DFT results

According to r²SCAN, orthorhombic YHfNi₂Al₄ in Amm2 has a mean imaginary part of the interband dielectric function from 800 to 2500 nm of 29. At the r²SCAN level, Ti2Ni3Pd3 in Pmmm shows a mean imaginary part of the interband dielectric function from 800 to 2500 nm of 30. According to r²SCAN, hexagonal Pd₂ZrAl in P6₃/mmc has a mean imaginary part of the interband dielectric function from 800 to 2500 nm of 20. According to r²SCAN, tetragonal ThNi₂Si₂ in I4/mmm has a mean imaginary part of the interband dielectric function from 800 to 2500 nm of 20. At the r²SCAN level, tetragonal Ti₂MoMn₃ in P4/mmm shows a mean imaginary part of the interband dielectric function from 800 to 2500 nm of 33. At the r²SCAN level, hexagonal Y₃NiIn₃Ga₂ in P-62m shows a mean imaginary part of the interband dielectric function from 800 to 2500 nm of 27. According to r²SCAN, tetragonal La₃Pd₂Cu in P4/mmm has a mean imaginary part of the interband dielectric function from 800 to 2500 nm of 19. According to r²SCAN, orthorhombic Ca₂Pd₈As in Amm2 has a mean imaginary part of the interband dielectric function from 800 to 2500 nm of 40.